EAM (force field) run on Ti2TaMo6 [C2/m], (100) surface, 7.7 Å film finished: surface energy = 2.17 J/m²
PET-OMAD-S (machine-learned potential) run on orthorhombic LaBiTe [Pnma], (100) facet, thickness t = 8.0 Å finished: surface energy = 0.81 J/m²
hybrid DFT (HSE06) run on orthorhombic Zn₃S₂Se [Cmc2₁], (110) facet, thickness t = 3.8 Å finished: surface energy = 0.30 J/m²
hybrid DFT (HSE06) run on tetragonal Hf₄PdCu [P4/mmm], (110) facet, thickness t = 11.2 Å (remark: doubtful: it includes the strain energy of another functional's geometry) finished: surface energy = 1.93 J/m²
MACE-MPA-0 (machine-learned potential) run on hexagonal CoPt₂ [P6̄2m], (101̄0) facet, thickness t = 12.6 Å finished: surface energy = 1.88 J/m²
BEEF-vdW run on monoclinic LaRuSn [C2/m], (001) facet, thickness t = 19.9 Å (remark: doubtful: it includes the strain energy of another functional's geometry) finished: surface energy = 0.78 J/m²
DFT (r2SCAN) run on Ca5Ag4Zn [P4/mmm], (110) surface, 7.8 Å film finished: surface energy = 0.70 J/m²
DFT (r2SCAN) run on In2AsSb [P4/nmm], (100) surface, 5.7 Å film (remark: doubtful: it includes the strain energy of another functional's geometry) finished: surface energy = 0.28 J/m²